First-principles data

Q: What does r2SCAN meta-GGA give for MgZn4Se5 (#119)?
A: The lattice parameter a is 4.041 Å, the unit-cell parameter c is 28.68 Å, the calculated density is 4.827 g/cm3, the mean NN distance is 2.469 Å, the shortest Mg–X distance (X in the first shell) is 2.552 Å and the distance from Mg to its farthest first-shell neighbor is 2.552 Å.

Task: estimate the r2SCAN+SOC result for Ta2GeP (#7).
Answer: V/N 16.7 Å³ per atom

Task: estimate the r2SCAN meta-GGA result for Sr4Cd3AgIn4 (#6).
Answer: calculated density 6.019 g/cm3, mean NN distance 3.077 Å, lattice parameter a 7.983 Å, b-axis length 5.009 Å, unit-cell parameter c 8.659 Å and lattice angle β of the conventional cell 90.55 °

Task: estimate the DFT (PBEsol) result for Pb2SrHf2O7 (#139) (remark: without LO-TO splitting).
Answer: highest-frequency Γ mode without LO–TO splitting 735 cm^-1

Task: estimate the HSE06 hybrid DFT result for CuAl2AsTe2 (#119).
Answer: computed band gap E_g 1.73 eV

Task: estimate the MACE-MPA-0 (machine-learned potential) result for Ti2WAl5 (#47).
Answer: V/N 15.6 Å³ per atom

Task: estimate the WC result for MgCd3Te4 (#25) (+3.6% shear deformation between [001] and [010]).
Answer: total energy per atom referenced to zero strain 2.436 meV/atom and τ 0.620 GPa

Task: estimate the DFT (PBEsol) result for RhAsTe (#29) (remark: doubtful).
Answer: low-frequency dielectric constant 31.3

Task: estimate the AM05 result for TiRuNiAl (#99).
Answer: V/N 13.2 Å³ per atom

Q: What does PET-MAD-S 1.6 (machine-learned potential) give for K2HfF4Cl2 (#12)?
A: The heat of formation is -3.24 eV/atom.

Q: What does HISS+SOC give for Mo4W5 (P-3m1) (+1.5% shear strain between [1-100] and [0001])?
A: The DOS within ~0.2 eV of E_F is 0.283 states/eV per atom, the total energy per atom referenced to zero strain is 1.898 meV/atom and the τ is 2.706 GPa.

Q: What does DFT (PBEsol) give for ScInSnAl (#47)?
A: The lowest q = 0 optical phonon frequency ν_opt (minus sign if imaginary) is 65.08 cm^-1.